Computed values

When Zr_i at the Lomer dislocation in Si (elemental silicon) in Fd$\bar{3}$m, cubic (Burgers vector 1/2⟨110⟩, line along ⟨110⟩, glide plane (001), core structure: 5/7 ring, one defect per 15.4 Å of line) is calculated with HSE06 on r2SCAN geometries (remark: not checked against measurements; the crystal between the cell's cores is strongly sheared), the ε(0/-1) − E$_{VBM}$ in the bulk is 1.07 eV.